First-principles data

rhombohedral yttrium bromide (space group R-3) by LDA → hole mass (harmonic mean over directions) 0.791 m_e, shear modulus (Hill average) 7.23 GPa, Young's modulus (Hill average) 18.59 GPa, elastic constant C11 28.31 GPa, elastic constant C12 14.25 GPa
monoclinic C20H18 (space group C2), biaxially strained by +3.6% in the (001) plane, cell otherwise fixed by r2SCAN+D3(BJ) → hole mass (harmonic mean over directions) 3.525 m_e, energy relative to the unstrained cell 1.266 meV/atom, mean in-plane stress, positive in tension 0.563 GPa
cubic Sr6N2BiSb (space group Fm-3m) by GGA-PBEsol (remark: doubtful: the gap is so narrow that the bands may be inverted) → hole mass (harmonic mean over directions) 0.159 m_e
rhombohedral nickel titanate (space group R32), 88% unlike-species pairs, R32 ordering by GGA-PBEsol (remark: not the ground state; doubtful) → hole mass (harmonic mean over directions) 3.931 m_e